First-principles data

crystal; space group; system; method; remark; total magnetic moment per atom [μB/atom]
Co15 Ga2 Gd2; R-3m; -; PBE+U; -; 0.35
Fe2 Se1 Te1; P-6m2; -; revPBE; -; 1.20
Al3 Mo12 Ni1; Pmmm; -; GGA-PBE; -; 0.00
Fe1 Mn1 O6 Y2; P-6m2; at 4 GPa; r²SCAN; not the ground state; 0.89
NiFI; -; sheet; WC; -; 0.61
Cr1 N6 Nb3 Ti2; P3m1; -; r²SCAN; -; 0.20
Rb2KCoPb4; Pmmn; -; GGA-PBE; -; 0.18
Cr1 Ge1 Mg2 O5; P4/nmm; -; PBE+U; -; 0.44